Calculated properties

Q: What does PET-OMAD-S (machine-learned potential) give for WNbSi2 (P4mm)?
A: The shear modulus (Hill average) is 97.30 GPa, the Young's modulus (Hill average) is 250.1 GPa, the elastic constant C11 is 277.3 GPa, the elastic constant C12 is 149.7 GPa, the elastic constant C13 is 146.5 GPa and the elastic constant C33 is 310.4 GPa.

Q: What does PET-MAD-S 1.6 (machine-learned potential) give for Ag2Zr2Zn (I4/mmm)?
A: The shear modulus (Hill average) is 26.13 GPa, the Young's modulus (Hill average) is 71.92 GPa, the elastic constant C11 is 107.0 GPa, the elastic constant C12 is 90.87 GPa, the elastic constant C13 is 85.68 GPa and the elastic constant C33 is 134.8 GPa.